{"formula": "Mg6IrAg2", "sg": "P-3m1", "case": "on the lattice of Mg6IrRh2", "xc": "WC", "density of electronic states g(E) within roughly 0.2 eV on either side of the Fermi level [states/eV per atom]": 0.348}
{"formula": "tetragonal SrMgPdGe2", "sg": "I-4m2, tetragonal", "case": "shear strain of +4.5% between the [100] and [001] directions", "xc": "PBEsol", "density of electronic states g(E) within roughly 0.2 eV on either side of the Fermi level [states/eV per atom]": 0.331, "elastic strain energy [meV atom⁻¹]": 6.424, "τ_shear [GPa]": 2.249}
{"formula": "NiCo5", "sg": "P2/m", "case": "on the lattice of NiCu5", "xc": "r2SCAN", "density of electronic states g(E) within roughly 0.2 eV on either side of the Fermi level [states/eV per atom]": 0.923, "spin polarization P close to the Fermi level [%]": -70.34, "max. atomic spin moment m_s [μ_B]": 2.013}
{"formula": "trigonal GeSiC", "sg": "P-3m1, trigonal", "xc": "HSE12s", "density of electronic states g(E) within roughly 0.2 eV on either side of the Fermi level [states/eV per atom]": 0.053}
{"formula": "Nb3Au", "sg": "Pm-3n", "case": "+1.5% biaxial strain in the (111) plane", "xc": "LDA", "density of electronic states g(E) within roughly 0.2 eV on either side of the Fermi level [states/eV per atom]": 1.376, "elastic strain energy [meV atom⁻¹]": 4.827, "average in-plane normal stress (+ tensile, − compressive) [GPa]": 3.117}
{"formula": "orthorhombic NbMoRuPt", "sg": "Pmmm, orthorhombic", "xc": "HSE06", "density of electronic states g(E) within roughly 0.2 eV on either side of the Fermi level [states/eV per atom]": 0.594, "Fermi-surface average of v_F [10⁵ m/s]": 6.921}
{"formula": "Cr2Co", "sg": "Fd-3m", "xc": "AM05", "density of electronic states g(E) within roughly 0.2 eV on either side of the Fermi level [states/eV per atom]": 1.091}
{"formula": "tetragonal In2SbSe", "sg": "P4/mmm, tetragonal", "case": "constrained to the In2SbTe lattice", "xc": "r2SCAN", "density of electronic states g(E) within roughly 0.2 eV on either side of the Fermi level [states/eV per atom]": 0.360, "Fermi-surface average of v_F [10⁵ m/s]": 9.018}
{"formula": "Ti2CN", "sg": "Pmma", "xc": "HSEsol", "density of electronic states g(E) within roughly 0.2 eV on either side of the Fermi level [states/eV per atom]": 0.374}
{"formula": "rhombohedral BaIr2Cu", "sg": "R3m, rhombohedral", "case": "biaxially strained by -3.6% in the (0001) plane, cell otherwise fixed", "xc": "r²SCAN-L", "density of electronic states g(E) within roughly 0.2 eV on either side of the Fermi level [states/eV per atom]": 0.985, "Fermi-surface average of v_F [10⁵ m/s]": 2.616, "elastic strain energy [meV atom⁻¹]": 71.70, "average in-plane normal stress (+ tensile, − compressive) [GPa]": -14.82}
{"formula": "AuBe", "sg": "P213", "xc": "HSE06", "remark": "doubtful: the k-mesh, or the interpolation on it, may be too coarse", "density of electronic states g(E) within roughly 0.2 eV on either side of the Fermi level [states/eV per atom]": 0.205}
{"formula": "hexagonal lead disulfide", "sg": "P63mc, hexagonal", "xc": "rVV10", "remark": "doubtful: it relaxed to a cell whose proportions differ from the given one's by over 8%", "density of electronic states g(E) within roughly 0.2 eV on either side of the Fermi level [states/eV per atom]": 0.353}
{"formula": "tetragonal Sc4HfCu", "sg": "P4/mmm, tetragonal", "xc": "HISS", "density of electronic states g(E) within roughly 0.2 eV on either side of the Fermi level [states/eV per atom]": 0.634}
{"formula": "rhombohedral SnB", "sg": "R3m, rhombohedral", "xc": "HSE06", "density of electronic states g(E) within roughly 0.2 eV on either side of the Fermi level [states/eV per atom]": 0.221, "Fermi-surface average of v_F [10⁵ m/s]": 12.14}
{"formula": "orthorhombic In5N4As", "sg": "Imm2, orthorhombic", "xc": "PBEsol", "density of electronic states g(E) within roughly 0.2 eV on either side of the Fermi level [states/eV per atom]": 0.100, "G_H [GPa]": 42.13, "Hill-averaged Young's modulus [GPa]": 112.2, "Poisson's ratio ν_H in the Hill approximation": 0.331, "empirical Vickers hardness estimate [GPa]": 6.362, "longitudinal sound speed in the polycrystalline material [km s⁻¹]": 4.982}
{"formula": "tetragonal TiNbRu4Al2", "sg": "P4/mmm, tetragonal", "xc": "r2SCAN", "density of electronic states g(E) within roughly 0.2 eV on either side of the Fermi level [states/eV per atom]": 0.609}